Calculated properties

intermetallic VCoFe (P4/nmm, No. 129) by DFT-LDA → magnetic moment per atom 0.66 Bohr magnetons per atom
CrWN₂ (chromium tungsten nitride) (Cm, No. 8), -2.25% biaxial strain in the (001) plane by r2SCAN meta-GGA → magnetic moment per atom 0.00 Bohr magnetons per atom
Ca₂CrO₄ (calcium chromium oxide) (I4/mmm, No. 139) by LAK → magnetic moment per atom 0.29 Bohr magnetons per atom
intermetallic Ti₂Co₃Cu₂ (R3m, No. 160) by GGA-PBEsol → magnetic moment per atom 0.26 Bohr magnetons per atom
intermetallic Rh₅Co (Cmmm, No. 65) by r2SCAN meta-GGA → magnetic moment per atom 0.63 Bohr magnetons per atom
Sr₂UCu₂S₅ (strontium uranium copper sulfide) (C2/m, No. 12), +3% uniaxial strain along [001], other dimensions held by GGA-PBEsol → magnetic moment per atom 0.20 Bohr magnetons per atom
Y3Co2Zn (P4/mmm) by r2SCAN meta-GGA → magnetic moment per atom 0.19 Bohr magnetons per atom
intermetallic Ni₁₃Co₂ (C2/m, No. 12), on the lattice of Fe13Co2 by r2SCAN meta-GGA → magnetic moment per atom 0.85 Bohr magnetons per atom
intermetallic TaNbCo₆ (Pmm2, No. 25) by OFR2 → magnetic moment per atom 0.70 Bohr magnetons per atom
Sc2TiBiO6 (R3) by GGA-PBEsol → magnetic moment per atom 0.09 Bohr magnetons per atom
TiBrI₂ (Ama2, No. 40) by r2SCAN meta-GGA → magnetic moment per atom 0.25 Bohr magnetons per atom
intermetallic EuPd (Cmcm, No. 63) by DFT-LDA → magnetic moment per atom 3.44 Bohr magnetons per atom